Calculated properties

* baddeleyite (zirconium(IV) oxide), Zr-site Fe (Fe_Zr), in its lowest form at each charge: DD-r²SCAN (remark: not checked against measurements) relaxation volume (charge -1, Fermi level at the valence band top) -1.5 Å³, relaxation volume (charge -1, Fermi level at the conduction band bottom) -1.8 Å³
* bond-breaking step that turns adsorbed AlClF2 into adsorbed AlF2 plus chlorine adatom on Al/Rh-terminated RhAl(110): rev-vdW-DF2 (remark: this method puts whole depositions too far uphill) reaction energy (each species adsorbed separately) -0.10 eV
* Mo5Si3 in I4/mcm, interstitial N: r²SCAN + defect scattering theory (remark: not checked against measurements) residual resistivity in the dilute limit (averaged over directions) 37.0 μΩ cm per at.%, residual resistivity in the dilute limit (along a) 35.1 μΩ cm per at.%, residual resistivity in the dilute limit (along c) 41.0 μΩ cm per at.%
* the gas-phase dissociation SiMe2(NCO)⁻ → SiMe2⁻ + NCO: ωB97M-V//ωB97X-D3(BJ) (remark: not checked against measurements) dissociation energy at 0 K 5.22 eV
* Al_Si in IrSi(011) (Si-terminated, top-plane site), axes b < a < c: rev-vdW-DF2 (remark: this method missed its lab check on pure metals) substitution energy (Al taken from solid Al, Si returned to solid Si) -0.02 eV, segregation energy (from the like site 4.5 Å deep, negative if this site is favored) -0.25 eV
* unsupported GaN(100) film (NaCl structure, Fm-3m, 12 cation layers), bare: r²SCAN+rVV10 (remark: not checked against measurements; the k-mesh can miss a band edge) ionisation energy (mean of both faces) 4.82 eV, electron affinity (mean of both faces) 4.25 eV, calculated band gap (counting any surface states) 0.6 eV
* Si-doped InGaZnO4 (R3m, 11.1% of Zn sites substituted, 1.4×10²¹ cm⁻³), crystal with Ga and Zn in separate layers, periodic array of neutral dopants, at the undoped r2SCAN lattice, site symmetry m: DFT (r2SCAN) (remark: not checked against measurements; the cell's shape limits the site symmetry) mean nearest-neighbor distance of Si 1.665 Å, shortest nearest-neighbor distance of Si 1.662 Å, longest nearest-neighbor distance of Si 1.672 Å, displacement of Si from the lattice site 0.10 Å, mean nearest-neighbor distance of the replaced atom in the undoped host 1.987 Å
* Ru(10-11): cyclo[C(CH2CH3)CH2CH2CH2CH]* → cyclo[C(CH2CH3)CH2CH2CHCH]* + H*: optB88-vdW//rev-vdW-DF2 (remark: not checked against measurements) reaction energy (each species adsorbed separately) -0.47 eV